Al(CH2CHCH2)Cl2 on Al/Rh-terminated RhAl(110) / rev-vdW-DF2 / length of the longest Al-Cl bond within the adsorbed species: 2.29 Å